Simulation summary

In2PTe (space group P4/mmm) by RPA@r2SCAN (remark: doubtful: the cell and its end members may not have kept one structure) → energy of mixing from InTe and InP in the Fm-3m structure 108.7 meV/atom
In4PTe3 (space group Pm-3m) by HSE06 (remark: doubtful: it includes the strain energy of another functional's geometry) → energy of mixing from InTe and InP in the Fm-3m structure 87.48 meV/atom
In4P3Te (space group Pm-3m) by HSE06 (remark: doubtful: it includes the strain energy of another functional's geometry) → energy of mixing from InTe and InP in the Fm-3m structure 81.34 meV/atom